orthorhombic Sc4BiTe3 (Cmmm, no. 65) by r2SCAN+rVV10 -> interband ε2 at 0.5 eV 11, interband ε2 at 0.75 eV 5.1, interband ε2 at 1 eV 4.1, interband ε2 at 1.25 eV 5.0, interband ε2 at 1.5 eV 5.6, interband ε2 at 2 eV 6.4
orthorhombic Al4FeSc (Pmma, no. 51) by r2SCAN meta-GGA -> stiffness coefficient c44 86.3 GPa, stiffness coefficient c55 71.7 GPa, stiffness coefficient c66 93.5 GPa
CaAgSi2 (Cmcm) by r2SCAN meta-GGA -> average Bader volume of Ca 13.9 Å³, average Bader volume of Ag 20.1 Å³, average Bader volume of Si 22.2 Å³
Co3S8 (R-3) by r2SCAN meta-GGA -> modulus of rigidity (G) 66.7 GPa, Young modulus 164 GPa, negative ratio of transverse to axial strain 0.23, ρ_calc 4.36 g/cm³, bulk modulus B 101 GPa, A^U 0.14
orthorhombic Bi3TiBa3 (Cmce, no. 64) by r2SCAN+rVV10 -> average Bader volume of Ba 32.4 Å³, average Bader volume of Ti 14.9 Å³, average Bader volume of Bi 57.7 Å³
cubic SnCuPdMg (F-43m, no. 216) by r2SCAN meta-GGA -> bulk modulus 109 GPa
Sc3CrFe8 (R3m) by r2SCAN meta-GGA -> average Bader volume of Sc 10.9 Å³, average Bader volume of Cr 14.5 Å³, average Bader volume of Fe 15.5 Å³
triclinic IrTe8I5 (P-1, no. 2) by r2SCAN with spin–orbit coupling -> r²SCAN bandgap including SOC 0.87 eV